When Cu$_{2}$GaBO$_{4}$ (I$\bar{4}$, No. 82) is calculated with HSEsol, the net moment is 0.00 μB per atom.
We ran DFT (r2SCAN) on GdYGa2O6 (Pmc21) and found that its bulk modulus is 198 GPa.
We ran r²SCAN+U on MnAsO$_{4}$ (P2$_{1}$/c, No. 14) and found that its computed least direct gap is 1.46 eV.
We ran DFT (r2SCAN) on the iridium nickel silicide Ir$_{2}$NiSi (I4/mcm, No. 140) and found that its volume is 13.0 Å³ per atom.
We ran r²SCANh on the thallium lutetium tantalum oxide TlLu$_{7}$Ta$_{8}$O$_{32}$ (C2, No. 5) and found that its volume is 12.2 Å³ per atom.
When the manganese oxide Mn$_{5}$O$_{8}$ (C2/m, No. 12) is calculated with r²SCAN+U, the elongation of the equilibrium shape is 1.011, the flatness of the equilibrium shape is 1.33, the share of the equilibrium shape on its main form of face is 30 %, the mean surface energy of the equilibrium shape is 1.04 J/m², the formation energy of a 5 nm particle is -1.888 eV per atom and the sphericity of the equilibrium shape is 0.92.
We ran r²SCAN+rVV10 on the (3 3 $\bar{1}$) face of silver tin selenide AgSn$_{2}$Se$_{3}$ (C2/m, No. 12) and found that its work function is 4.67 eV.
When LiInGe$_{2}$O$_{6}$ pyroxene is calculated with DFT (r2SCAN), the energy of formation is -1.93 eV per atom.